ordered Ge₀.₃₁₂₅Si₀.₆₈₇₅ (P1), (031) slab, outermost layer Ge₅Si₁₁, subsurface Ge₅Si₁₁, from the bulk band edges by r²SCAN -> ionization potential 5.0 eV